Calculated properties

Bi2PV3C6, sheet by optB88-vdW => calculated Eg 0.51 eV